Computed values

formula	symmetry	theory	remark	heat of formation [eV atom⁻¹]
IrNi$_2$Si$_6$	#139	LDA	doubtful: it includes the strain energy of another functional's geometry	-0.5
Ga$_2$Al$_2$NP$_3$	#8	TPSS	doubtful: it includes the strain energy of another functional's geometry	-0.5